1. VHfO4 (I41md): SevenNet-l3i5 (machine-learned potential) (remark: without LO-TO splitting) highest-frequency Γ mode without LO–TO splitting 797 cm-1